DFT results

Zn₄ZrP₂Bi₂ [P4/mmm] by LAK => density of states within about 0.2 eV of the Fermi level 0.268 states/eV per atom
Pt3In3Sn2 [Pm], on the lattice of Pt3Cd3Sn2 by PBEsol => calculated band gap 0.00 eV